Calculated properties

Ni8Ag [I4/mmm]; PBEsol+DMFT; maximum long-time d-shell magnetic moment in the paramagnetic phase: 0.349 μ_B; largest unscreened (instantaneous) d-shell local moment: 1.034 μ_B; quasi-particle mass in units of the bare band mass: 2.389
Y3BiO7 [Cmcm]; LAK (remark: doubtful: it includes the strain energy of another functional's geometry); formation enthalpy: -3.04 eV/atom
SrCa3Hf4Sb8 [R-3m], at 6 GPa; HSE06; density of electronic states g(E) within roughly 0.4 eV on either side of the Fermi level: 0.165 states/eV per atom
Ca6Mg2CN [P4/mmm]; BLYP; average volume per atom: 26.9 Å³/atom
MgLuPd4In2 [R-3m]; HSE06; density of electronic states g(E) within roughly 0.2 eV on either side of the Fermi level: 0.283 states/eV per atom
β-acetonitrile (C2H3N) [Cmc21], +4.5% strain along [010], no Poisson relaxation; M06; theoretical E_gap: 9.01 eV
Hf5Mn4Cu [P4/mmm]; HSEsol; theoretical E_gap: 0.00 eV
Cd6SSe2Te3 [Pmm2]; r2SCAN (remark: doubtful); low-frequency dielectric constant: 10.6
CCl2F3I [Cmce], ε_[001] = -2.4%, uniaxial; rVV10; directional harmonic mean hole mass ⟨1/mh*⟩⁻¹: 1.310 m0; E_strain: 0.225 meV atom⁻¹; tension-positive uniaxial stress: -0.185 GPa
Ta2NbRe4 [C2/m]; HSE06; average volume per atom: 15.9 Å³/atom
In3B3N4Sb2 [Amm2]; SG4 (remark: doubtful: it includes the strain energy of another functional's geometry); formation enthalpy: 0.21 eV/atom
BeCdPb2As4 [I-4], ε_[110] = -3.6%, uniaxial; r2SCAN; theoretical E_gap: 0.00 eV
SrAuO2 [C2/m]; mBJ (remark: doubtful); effective mass of electrons: 0.71 m0
PbMgS2 [I-42d]; WC; average volume per atom: 28.5 Å³/atom
Pb3Cl2Br4 [P-3m1]; TASK; strong-absorption onset (α = 10 μm⁻¹): 5.149 eV; reflectance (589 nm): 11.46 %; n at 589 nm: 2.024; optical extinction coefficient at a wavelength of 589 nm: 0.000; n at 193 nm: 2.796; optical extinction coefficient at a wavelength of 193 nm: 1.561
TaPtSi [Pnma]; r2SCAN; density of electronic states g(E) within roughly 0.4 eV on either side of the Fermi level: 0.482 states/eV per atom